Calculated properties

* CoNi2InSb in P-6m2: DFT (PBEsol) B_0 147 GPa
* Al5CuIrTa in P3m1: PET-OMat-S (machine-learned potential) B_0 130 GPa
* Hf4GaGeB2 in P-6m2, on the lattice of Hf4GaGeC2: DFT (PBEsol) B_0 165 GPa
* C4HfTa3 in C2/m: MACE-MPA-0 (machine-learned potential) B_0 358 GPa
* IrPd in I41/amd: DFT (PBEsol) B_0 298 GPa
* Al2MnTa in P4/mmm: r2SCAN meta-GGA (remark: doubtful: it relaxed to a cell whose proportions differ from the given one's by over 8%) B_0 129 GPa
* F5KPb2 in I4/mmm: r²SCAN+rVV10 B_0 37 GPa
* Co2FeNi4Pd in P-4m2: SevenNet-l3i5 (machine-learned potential) B_0 205 GPa